r2SCAN predicts that rhombohedral Zn₂P₂Se₆ (space group R3̄, no. 148) has an electron effective mass of 0.21 m_e.

PBEsol gives cubic ordered LaAs₀.₂₅P₀.₇₅ (space group Pm3̄m, no. 221) a density of 5.53 g/cm³ and a states at Fermi level of 0.08 per eV per atom.

PBEsol predicts that orthorhombic Ga₂RhPa (space group Cmcm, no. 63) has a resistivity at 300 K of 50.7 μΩ cm.

HSE06+D3 gives orthorhombic SbNH₂S (space group Immm, no. 71) a computed band gap of 0.72 eV.